Calculations on Na2CaAu2 (P42/mnm) with a learned potential, on a structure that the potential relaxed and DFT didn't yield a MLIP-relaxed volume (no DFT relaxation) of 24.39 Å3/atom, a formation energy from a machine-learning potential on its own relaxed structure without DFT relaxation of -0.328 eV atom⁻¹ and a MLIP energy above competing phases (MLIP-relaxed structure, no DFT relaxation) of 63 meV per atom.

With a learned potential, on a structure that the potential relaxed and DFT didn't, we obtain for Cu2O4Ti (Imma, #74) a MLIP-relaxed volume (no DFT relaxation) of 10.62 Å3/atom, a formation energy from a machine-learning potential on its own relaxed structure without DFT relaxation of -1.748 eV atom⁻¹ and a MLIP energy above competing phases (MLIP-relaxed structure, no DFT relaxation) of 88 meV per atom.

Calculations on C5Y4 (Pbam, #55) with a learned potential, on a structure that the potential relaxed and DFT didn't yield a MLIP-relaxed volume (no DFT relaxation) of 15.78 Å3/atom, a formation energy from a machine-learning potential on its own relaxed structure without DFT relaxation of -0.476 eV atom⁻¹ and a MLIP energy above competing phases (MLIP-relaxed structure, no DFT relaxation) of 0.0 meV per atom.

Calculations on W3Re4Ir (P-6m2) with a learned potential, on a structure that the potential relaxed and DFT didn't yield a MLIP-relaxed volume (no DFT relaxation) of 14.99 Å3/atom, a formation energy from a machine-learning potential on its own relaxed structure without DFT relaxation of 0.067 eV atom⁻¹ and a MLIP energy above competing phases (MLIP-relaxed structure, no DFT relaxation) of 181 meV per atom.